First-principles data

| Compound | System | Theory | Remark | ¹⁷O quadrupolar coupling constant C_Q [MHz] | Electric-field-gradient (EFG) asymmetry η |
|---|---|---|---|---|---|
| amorphous InGaZnO4 quenched at 270 K/ps | O atom (bonded to 3 In and 1 Zn; 2.96 Å from the defect) at an O vacancy holding one H (charge +1; as H on metal; the missing O was bonded to 1 In, 1 Ga and 1 Zn; nearest metals Ga at 1.8 Å, Zn at 1.9 Å, In at 2.2 Å, Zn at 3.2 Å and Ga at 3.2 Å) | r²SCAN | such values missed their lab check; a learned potential made the glass | 1.84 | 0.82 |